First-principles data

MS1 gives Pd4NiAuSn2 (No. 47) (lattice fixed to that of Pd4NiCuSn2) a density of states within about 0.2 eV of the Fermi level of 0.382 states/eV per atom.